DFT results

rhombohedral Ba3 Ir1 Mg1 O6 (R-3c, no. 167)
functional: r2SCAN meta-GGA
field gradient Vzz (Ir): -25.6 ×10²¹ V/m²
field gradient's asymmetry (Ir): 0.33
quadrupole coupling size (Ir): 505 MHz
highest NQR line (Ir): 257 MHz

tetragonal Ca1 Ir4 Si2 (P4$_2$/mnm, no. 136)
functional: r2SCAN meta-GGA
field gradient Vzz (Ir): -15.9 ×10²¹ V/m²
field gradient's asymmetry (Ir): 0.13

tetragonal Au1 Ca3 Zn2 (P4/mmm, no. 123)
functional: r2SCAN meta-GGA
field gradient Vzz (Au): -5.80 ×10²¹ V/m²
field gradient's asymmetry (Au): 0.00
quadrupole coupling size (Au): 76.7 MHz
highest NQR line (Au): 38.4 MHz

RbK2Au3P2 (R-3m)
functional: r²SCAN+rVV10
field gradient Vzz (Au): -52.8 ×10²¹ V/m²
field gradient's asymmetry (Au): 0.09
quadrupole coupling size (Au): 699 MHz
highest NQR line (Au): 350 MHz

tetragonal Au1 Ca1 Ni1 Si2 (I-4m2, no. 119)
functional: r2SCAN meta-GGA
field gradient Vzz (Si): -1.11 ×10²¹ V/m²
field gradient's asymmetry (Si): 0.33

tetragonal Au1 Hf1 Ti1 (P4/nmm, no. 129)
functional: r2SCAN meta-GGA
field gradient Vzz (Hf): -3.67 ×10²¹ V/m²
quadrupole coupling size (Hf): 299 MHz
highest NQR line (Hf): 64.2 MHz

monoclinic Br6 Cu1 Os1 (C2/m, no. 12)
functional: r²SCAN+U+rVV10
field gradient Vzz (Os): 17.2 ×10²¹ V/m²
field gradient's asymmetry (Os): 0.15

Y2Pt6B (R-3m)
functional: r2SCAN meta-GGA
field gradient Vzz (Pt): -12.9 ×10²¹ V/m²
field gradient's asymmetry (Pt): 0.58

monoclinic Eu2 Ir1 Li1 O6 (P2$_1$/c, no. 14)
functional: r2SCAN meta-GGA
field gradient Vzz (Ir): 3.52 ×10²¹ V/m²
field gradient's asymmetry (Ir): 0.59

orthorhombic In2 Pd1 Pt2 Zn1 Zr3 (Amm2, no. 38)
functional: r2SCAN meta-GGA
field gradient Vzz (Pt): 34.0 ×10²¹ V/m²
field gradient's asymmetry (Pt): 0.32

orthorhombic B2 Os2 Pr1 (Fddd, no. 70)
functional: r2SCAN meta-GGA
field gradient Vzz (Os): 34.8 ×10²¹ V/m²
field gradient's asymmetry (Os): 0.49
quadrupole coupling size (Os): 723 MHz
highest NQR line (Os): 376 MHz

monoclinic Au1 N1 Sr2 Zn1 (P2$_1$/m, no. 11)
functional: r2SCAN meta-GGA
field gradient Vzz (Au): 23.8 ×10²¹ V/m²
field gradient's asymmetry (Au): 0.84
quadrupole coupling size (Au): 315 MHz
highest NQR line (Au): 175 MHz

rhombohedral Ir2 La4 Se1 (R-3m, no. 166)
functional: r²SCAN+rVV10
field gradient Vzz (Ir): -3.95 ×10²¹ V/m²
field gradient's asymmetry (Ir): 0.00
quadrupole coupling size (Ir): 77.9 MHz
highest NQR line (Ir): 38.9 MHz

KOsH2Br8 (P-1)
functional: r²SCAN+rVV10
field gradient Vzz (Os): 5.56 ×10²¹ V/m²
field gradient's asymmetry (Os): 0.33

orthorhombic Cs3 Hg1 Sn4 (Pmmn, no. 59)
functional: r2SCAN meta-GGA
field gradient Vzz (Hg): -32.3 ×10²¹ V/m²
field gradient's asymmetry (Hg): 0.72
quadrupole coupling size (Hg): 303 MHz
highest NQR line (Hg): 164 MHz

tetragonal Au2 Ba3 In1 (P4/mmm, no. 123)
functional: r2SCAN meta-GGA
field gradient Vzz (Au): -0.68 ×10²¹ V/m²
field gradient's asymmetry (Au): 0.00
quadrupole coupling size (Au): 9.04 MHz
highest NQR line (Au): 4.52 MHz

tetragonal Pd1 Pt1 Zr6 (I4/mmm, no. 139)
functional: r2SCAN meta-GGA
field gradient Vzz (Pt): -14.2 ×10²¹ V/m²
field gradient's asymmetry (Pt): 0.00

Ta5Tc4Os (P4/mmm)
functional: r2SCAN meta-GGA
field gradient Vzz (Os): -15.6 ×10²¹ V/m²
field gradient's asymmetry (Os): 0.00
quadrupole coupling size (Os): 324 MHz
highest NQR line (Os): 162 MHz

Sr2AuP (P21/m)
functional: r²SCAN+rVV10
field gradient Vzz (Au): 26.6 ×10²¹ V/m²
field gradient's asymmetry (Au): 0.36
quadrupole coupling size (Au): 352 MHz
highest NQR line (Au): 180 MHz

hexagonal In3 Ir2 Mg3 (P-62m, no. 189)
functional: r2SCAN meta-GGA
field gradient Vzz (Ir): -4.04 ×10²¹ V/m²
field gradient's asymmetry (Ir): 0.00

orthorhombic Al4 Au1 Y1 (Cmcm, no. 63)
functional: r2SCAN meta-GGA
field gradient Vzz (Au): 7.18 ×10²¹ V/m²
field gradient's asymmetry (Au): 0.17
quadrupole coupling size (Au): 95.0 MHz
highest NQR line (Au): 47.7 MHz

Sr2IrGa6 (P-3m1)
functional: r2SCAN meta-GGA
field gradient Vzz (Ir): -7.64 ×10²¹ V/m²
field gradient's asymmetry (Ir): 0.00

tetragonal Au1 Rh4 Sn3 Sr2 (P-4m2, no. 115)
functional: r2SCAN meta-GGA
field gradient Vzz (Au): 0.76 ×10²¹ V/m²
field gradient's asymmetry (Au): 0.00

Ba3Ir4Ga4 (I-43m)
functional: r2SCAN meta-GGA
field gradient Vzz (Ir): -16.5 ×10²¹ V/m²
field gradient's asymmetry (Ir): 0.00

La3Pd3Pt (Imm2)
functional: r2SCAN meta-GGA
field gradient Vzz (Pt): 27.9 ×10²¹ V/m²
field gradient's asymmetry (Pt): 0.53

monoclinic Au1 Cu1 S1 Se3 (P2$_1$/m, no. 11)
functional: r2SCAN meta-GGA
field gradient Vzz (Au): 22.6 ×10²¹ V/m²
field gradient's asymmetry (Au): 0.10

La3Au2Si3 (Cmcm)
functional: r2SCAN meta-GGA
field gradient Vzz (Au): 37.5 ×10²¹ V/m²
field gradient's asymmetry (Au): 0.16
quadrupole coupling size (Au): 496 MHz
highest NQR line (Au): 249 MHz

tetragonal Au2 Sn1 Y5 (I4/mcm, no. 140)
functional: r2SCAN meta-GGA
field gradient Vzz (Au): 11.9 ×10²¹ V/m²
field gradient's asymmetry (Au): 0.24
quadrupole coupling size (Au): 158 MHz
highest NQR line (Au): 79.5 MHz

orthorhombic La2 Mg4 Ni1 Pt1 (Amm2, no. 38)
functional: r2SCAN meta-GGA
field gradient Vzz (Pt): 33.0 ×10²¹ V/m²
field gradient's asymmetry (Pt): 0.61

tetragonal Co1 Hf4 Pt1 (I422, no. 97)
functional: r2SCAN meta-GGA
field gradient Vzz (Hf): 19.0 ×10²¹ V/m²
field gradient's asymmetry (Hf): 0.81
quadrupole coupling size (Hf): 1546 MHz
highest NQR line (Hf): 308 MHz

Y3Mg3IrCuGa (P-6)
functional: r2SCAN meta-GGA
field gradient Vzz (Ir): 28.6 ×10²¹ V/m²
field gradient's asymmetry (Ir): 0.00
quadrupole coupling size (Ir): 564 MHz
highest NQR line (Ir): 282 MHz

monoclinic Au2 Ba8 Ir1 Pt1 (P2/m, no. 10)
functional: r2SCAN meta-GGA
field gradient Vzz (Au): 8.41 ×10²¹ V/m²
field gradient's asymmetry (Au): 0.55
quadrupole coupling size (Au): 111 MHz
highest NQR line (Au): 58.4 MHz